[DFT-PBE] Mn5Si3-type Zr5Si3 (space group P63/mcm): density of states within about 0.4 eV of the Fermi energy = 0.547 states/eV per atom
[DFT-PBE] Al₈Co₄Zr (space group I4/mmm, tetragonal): density of states within about 0.4 eV of the Fermi energy = 0.675 states/eV per atom
[SCAN] SnHgNi₂ (space group P6̄m2, hexagonal): density of states within about 0.4 eV of the Fermi energy = 0.569 states/eV per atom
[DFT-PBEsol] Cr₃Zr₄N₇ (space group C2/m, monoclinic), ε_[100] = -2%, uniaxial: density of states within about 0.4 eV of the Fermi energy = 0.346 states/eV per atom, spin polarization near the Fermi level = -3.18 %, max. atomic spin moment ms = 2.515 μB, E_strain = 5.586 meV per atom, uniaxial tensile stress (negative in compression) = -8.393 GPa
[PBE+D3(BJ)] NbSSe (space group P6̄m2, hexagonal), uniaxial [0001] strain of +3%, laterally clamped (remark: doubtful): density of states within about 0.4 eV of the Fermi energy = 0.696 states/eV per atom
[DFT (LDA)] AlMn₂ScC (space group P4/mmm, tetragonal), magnetic moments reversed on every other (100) plane: density of states within about 0.4 eV of the Fermi energy = 1.024 states/eV per atom, max. atomic spin moment ms = 0.181 μB
[DFT-PBE] NiCo₂NbSi₂ (space group Pmn2₁, orthorhombic), keeping the VCo₂NiSi₂ lattice: density of states within about 0.4 eV of the Fermi energy = 0.699 states/eV per atom
[DFT-PBEsol] VZr₄HfN₆ (space group Pm, monoclinic): density of states within about 0.4 eV of the Fermi energy = 0.401 states/eV per atom, spin polarization near the Fermi level = 8.87 %, max. atomic spin moment ms = 0.859 μB
[DFT-PBEsol] VNbO₄ (space group Cmmm, orthorhombic) (remark: not the ground state; doubtful): density of states within about 0.4 eV of the Fermi energy = 0.667 states/eV per atom
[DFT-PBEsol] Ag4Cu5Sn2Sb (space group Cm), -1.5% biaxial strain in the (001) plane: density of states within about 0.4 eV of the Fermi energy = 0.289 states/eV per atom, E_strain = 3.080 meV per atom, mean in-plane stress (negative in compression) = -1.732 GPa
[DFT-PBE] Ru₃PbO₈ (space group C2/m, monoclinic): density of states within about 0.4 eV of the Fermi energy = 0.595 states/eV per atom
[DFT-PBEsol] MnMg₆LiO₈ (space group P4/mmm, tetragonal), biaxially strained by +2% in the (100) plane, cell otherwise fixed: density of states within about 0.4 eV of the Fermi energy = 0.043 states/eV per atom, max. atomic spin moment ms = 3.200 μB, E_strain = 7.957 meV per atom, mean in-plane stress (negative in compression) = 6.542 GPa
[optB88-vdW] Sn3Si5C4Ge4 (space group P3m1), at 5 GPa: density of states within about 0.4 eV of the Fermi energy = 0.150 states/eV per atom
[DFT (LDA)] MnO (manganese monoxide) (space group I4̄m2, tetragonal), -1.5% equibiaxial strain in (001) (remark: doubtful: the average over energy may be far from the value at the Fermi level itself, and can even change the other way): density of states within about 0.4 eV of the Fermi energy = 0.126 states/eV per atom
[TPSS] ZrTi2N3 (space group C2/m), +2.4% biaxial strain in the (010) plane, other dimensions held: density of states within about 0.4 eV of the Fermi energy = 0.420 states/eV per atom
[GFN1-xTB (tight binding)] PbSi11 (space group Cm): density of states within about 0.4 eV of the Fermi energy = 0.162 states/eV per atom, GH = 36.63 GPa, Hill-averaged Young's modulus = 93.91 GPa, Poisson's ratio (Voigt–Reuss–Hill average) = 0.282, polycrystalline longitudinal sound velocity = 6.278 km/s, vt (polycrystal) = 3.459 km/s